Computed values

crystal; space group; system; theory; calculated energy gap [eV]; experiment
SiO₂; Pna2₁; +2.4% uniaxial strain along [010]; HSE06@PBE; 7.4; unstrained SiO2 (amorphous, fused silica): band gap = 9.0 eV (298 K)
HgMg₂SeTe₂; P3m1; -; GW (G0W0@PBE); 0.9; -